Simulation summary

MgTe9 (space group No. 5) by r2SCAN+rVV10 → bulk modulus 28 GPa